Simulation summary

ordered CsMg0.5Zn0.5AgS2 (C222) by MGGAC → 50th-percentile optical transition energy 6.897 eV
ordered Cd0.75Hg0.25S (R3m) by mBJ → strong optical absorption onset E_onset at 10 μm⁻¹ 3.359 eV, optical reflectance for 589 nm light 17.04 %, n at 589 nm 2.368, imaginary refractive index (589 nm) 0.273, n at 193 nm 2.732, imaginary refractive index (193 nm) 0.859
Mn2Pd4InSn (R-3m), ferromagnetic (0001) sheets with alternating magnetization by vdW-DF-cx → mean density of states in a window of roughly ±0.4 eV centred on EF 0.459 states/eV per atom, maximum atom-resolved spin moment 4.070 Bohr magnetons
Ti6C3S2 (C2/m) by PBEsol+DMFT → largest persistent d-electron local moment in the paramagnet 0.091 Bohr magnetons, highest instantaneous on-site magnetic moment of the d electrons 1.560 Bohr magnetons, m*/m_band 1.136
ordered SnSe0.5Te0.5, 2D slab, biaxially strained in plane by +1% by DFT-PBEsol → electron band mass 0.10 m_0
AgCdAsS4 (I-4) by PET-OMat-S+D3(BJ) (machine-learned potential) (remark: without LO-TO splitting) → maximum zone-center phonon frequency (no LO-TO splitting) 392 cm-1
SbSe2 (C2/m), (001) in-plane biaxial strain of -1% by DFT (LDA) → calculated minimum vertical band gap 0.742 eV
PtMoTe4 (C2/m) by r²SCAN+rVV10 → mean distance d_avg of the 3 nearest atoms from the Te site 2.717 Å